Formula	Symmetry	Case	Theory	Remark	Result
film of yttrium orthoaluminate (001) on rhodium(110)	-	-	r2SCAN+rVV10	this method missed its lab check	static relative permittivity of the film normal to the interface 17.4
F-43m SiGe(110) on P-4m2 AlGaAs2(112) [zincblende (110)], fit 2	-	-	r2SCAN+rVV10	not checked against measurements	ΔE_v (SiGe relative to AlGaAs₂) 0.55 eV; ΔE_c (SiGe relative to AlGaAs₂) -0.14 eV
Sb in place of Si at the interface of ZrSi2(010) on Si(001)	-	1.69×10¹⁴ per cm²	HSE06 hybrid DFT	the contact is strongly strained; an idealized interface; the same calculation in r2SCAN failed its lab check	segregation energy relative to bulk silicon -0.82 eV; impurity segregation energy (interface minus bulk ZrSi₂) 0.32 eV; partition energy ΔE_part (ZrSi₂ − Si) -1.14 eV
tetragonal ordered Cd₀.₅Zn₀.₅Te	P4̄m2	-	HSE06 hybrid DFT	-	computed E_g (with SOC) 1.54 eV
Al₅C₃N(0001)/germanium monosulfide (100)	-	-	r2SCAN+rVV10 with HSE06 band edges	-	ΔE_v (Al₅C₃N relative to GeS) -0.04 eV; ΔE_c (Al₅C₃N relative to GeS) 0.58 eV
crystalline AgMo electrode on hafnium silicate, with 4.5 O/nm² at the interface	-	-	r2SCAN meta-GGA	a learned potential made the glass	work function Φ of the detached electrode 4.744 eV; rigid work of separation 1.404 J m-2
zinc selenide (100)/AlGaAs₂(001) [zincblende (100)], lattice match 4	-	-	HSE06 hybrid DFT	not checked against measurements	ΔE_v (ZnSe relative to AlGaAs₂) -0.44 eV; ΔE_c (ZnSe relative to AlGaAs₂) 0.14 eV
P-4m2 AlInAs2(100) [zincblende (110)] on F-43m CuBr(110)	-	-	HSE06 hybrid DFT	not checked against measurements	ΔE_v (AlInAs₂ relative to CuBr) 0.70 eV; ΔE_c (AlInAs₂ relative to CuBr) -0.07 eV
Ga₀.₀₆₂₅Al₀.₉₃₇₅N/Ga₀.₅Al₀.₅N, pseudomorphic on AlN(0001)	-	-	HSE06 + spin-orbit coupling	-	ΔE_c (Ga0.5Al0.5N relative to Ga0.0625Al0.9375N) -0.681 eV; computed bandgap of Ga0.0625Al0.9375N 5.474 eV; computed bandgap of Ga0.5Al0.5N 4.367 eV
potassium tantalate/KNb0.75Ta0.25O3, pseudomorphic on KNb0.75Ta0.25O3(001)	-	-	a dielectric-dependent hybrid + spin-orbit coupling	this method failed a lab check: barrier for electrons	ΔE_c (KNb0.75Ta0.25O3 relative to KTaO3) -0.592 eV
Cs₂PtC₂(112̄0)/rubidium tetrafluoroaluminate (001)	-	-	r2SCAN+rVV10 with HSE06 band edges	-	ΔE_v (Cs₂PtC₂ relative to RbAlF₄) 7.40 eV; ΔE_c (Cs₂PtC₂ relative to RbAlF₄) -0.75 eV
crystalline Re3Ru on amorphous HfO2	-	-	r2SCAN meta-GGA	a learned potential made the glass	work function Φ of the detached electrode 4.989 eV; rigid work of separation 1.956 J m-2
In0.8125Ga0.1875P/In0.3125Al0.6875As on GaAs0.5Sb0.5(001)	-	-	HSE06 + spin-orbit coupling	-	ΔE_c (In₀.₃₁₂₅Al₀.₆₈₇₅As relative to In₀.₈₁₂₅Ga₀.₁₈₇₅P) 0.429 eV; ΔE_v (In₀.₈₁₂₅Ga₀.₁₈₇₅P relative to In₀.₃₁₂₅Al₀.₆₈₇₅As) -0.087 eV; computed bandgap of In₀.₈₁₂₅Ga₀.₁₈₇₅P 1.377 eV; computed bandgap of In₀.₃₁₂₅Al₀.₆₈₇₅As 1.719 eV
InAlP₂(110) with a molybdenum overlayer	-	-	r2SCAN meta-GGA	-	areal energy density of the interface 1.02 J m-2
In₀.₅Al₀.₃₁₂₅Ga₀.₁₈₇₅As/In₀.₃₁₂₅Ga₀.₆₈₇₅As₀.₉₃₇₅Sb₀.₀₆₂₅, pseudomorphic on InP(110)	-	-	HSE06 + spin-orbit coupling	-	ΔE_c (In₀.₃₁₂₅Ga₀.₆₈₇₅As₀.₉₃₇₅Sb₀.₀₆₂₅ relative to In₀.₅Al₀.₃₁₂₅Ga₀.₁₈₇₅As) -0.292 eV; ΔE_v (In₀.₅Al₀.₃₁₂₅Ga₀.₁₈₇₅As relative to In₀.₃₁₂₅Ga₀.₆₈₇₅As₀.₉₃₇₅Sb₀.₀₆₂₅) -0.297 eV; computed bandgap of In₀.₅Al₀.₃₁₂₅Ga₀.₁₈₇₅As 1.105 eV; computed bandgap of In₀.₃₁₂₅Ga₀.₆₈₇₅As₀.₉₃₇₅Sb₀.₀₆₂₅ 0.516 eV
F-43m HfPdSn(110) on I41/amd HfSiO4(101)	-	-	r2SCAN+rVV10 with HSE06 band edges	-	ΔE_v (HfPdSn relative to HfSiO₄) 4.73 eV; ΔE_c (HfPdSn relative to HfSiO₄) -1.98 eV
I-42d CuAlSe2(110) on P-4m2 Ga2AsP(100) [zincblende (110)]	-	-	r2SCAN+rVV10	-	work of separation 1.56 J m-2; minimum film–substrate interatomic distance 2.21 Å; dipole at the interface 0.10 eV
film of magnesium chloride (0001) on Cu₂ZnSiTe₄(001)	-	-	r2SCAN+rVV10	-	work of separation 0.20 J m-2; shortest distance across the interface 3.14 Å; interfacial dipole energy -0.24 eV
film of palladium monotelluride (101̄0) on RuIn₃(101)	-	-	r2SCAN+rVV10	this method failed a lab check: work of separation	work of separation 1.83 J m-2
Pmmn Ag3Sn(001) on Fm-3m VN(100)	-	-	r2SCAN+rVV10	-	work of separation 1.06 J m-2; shortest distance across the interface 2.39 Å; contact potential difference Φ(Ag₃Sn) − Φ(VN) 0.71 eV
film of nickel monoaluminide (110) on strontium stannate (001)	-	-	r2SCAN+rVV10	this method failed a lab check: work of separation	work of separation 1.97 J m-2
film of manganese(II) fluoride (101) on lutetium phosphate (110)	-	-	r2SCAN+rVV10	-	work of separation 1.28 J m-2; shortest distance across the interface 2.01 Å; interfacial dipole energy -1.11 eV
CdZnTe₂(100) [zincblende (110)]/sodium arsenide (0001)	-	-	r2SCAN+rVV10 with HSE06 band edges	-	ΔE_v (CdZnTe₂ relative to Na₃As) -0.80 eV; ΔE_c (CdZnTe₂ relative to Na₃As) 0.01 eV
zinc germanium arsenide (110)/AlGaAs₂(112) [zincblende (110)], lattice match 2	-	-	r2SCAN+rVV10 with HSE06 band edges	not checked against measurements	ΔE_v (ZnGeAs₂ relative to AlGaAs₂) 0.38 eV; ΔE_c (ZnGeAs₂ relative to AlGaAs₂) -0.35 eV
crystalline MoTaN₂ electrode on zirconia, with 7 O/nm² at the interface	-	-	r2SCAN with HSE06 band edges	a learned potential made the glass; doubtful	barrier height Φ_Bp 2.953 eV
Pm-3m FeCo(110) on I4/mmm ZrAl3(101)	-	-	r2SCAN+rVV10	-	work of separation 3.44 J m-2; shortest distance across the interface 2.32 Å; contact potential difference Φ(FeCo) − Φ(ZrAl₃) 0.25 eV
amorphous AlPO4 on SiGe3	-	-	r2SCAN with hybrid band edges	a learned potential made the glass; this method failed its lab check	electron barrier height 3.928 eV; hole barrier height 4.32 eV
ML arsenene contacted by HfSiS	-	-	r2SCAN+rVV10	-	unrelaxed W_sep 0.257 J m-2; vertical distance between the monolayer and the surface 3.374 Å; contact work function 4.734 eV; vacuum level (VL) shift due to the added sheet 0.055 eV
ScB2 on CdZnTe2(001)	-	-	r2SCAN with HSE06 band edges	this method failed its lab check	barrier height Φ_Bn 0.84 eV; barrier height Φ_Bp 0.63 eV
NiSi on CdSe(0001)	-	-	r2SCAN with HSE06 band edges	this method failed a lab check: a barrier's change between two contacts on one III–V crystal; this method failed a lab check: a barrier's change between two nitrides or other such compounds on Si or Ge	barrier height Φ_Bn -0.20 eV; barrier height Φ_Bp 1.62 eV
c-BN(110) with a Ti₅Ge₃ overlayer	-	-	r2SCAN meta-GGA	-	areal energy density of the interface 2.44 J m-2
Cu₆Sn₅(001) deposited on potassium tetrachloropalladate(II) (201)	-	-	r2SCAN+rVV10 with HSE06 band edges	this method failed a lab check: a barrier's change between two metals on one substrate	barrier height Φ_Bn 0.58 eV; barrier height Φ_Bp 2.47 eV